r2SCAN predicts that volume diffusion of Ga in fcc Rh (remark: this method missed its lab check) has an energy barrier for migration of the pair formed by Ga on a Rh site and a Rh vacancy of 1.64 eV.